r2SCAN shifted to the HSE06 gap predicts that SrZnF4 [I4/mcm] has a refractive index at long wavelengths of 1.47, an electronic permittivity of 2.17, a refractive index at 589 nm of 1.48, a birefringence at long wavelengths of 0.006, a birefringence at 589 nm of 0.006 and a Abbe number of 94. When SrZnF4 (I41/a) is measured, the refractive index is 1.455 (at 589 nm).

r2SCAN shifted to the HSE06 gap gives Au3AsS3 [R3c] a refractive index at long wavelengths of 2.90, an electronic permittivity of 8.39, a refractive index at 589 nm of 3.22, a birefringence at long wavelengths of 0.029, a birefringence at 589 nm of 0.069 and an onset of direct absorption at 1 per μm of 2.68 eV.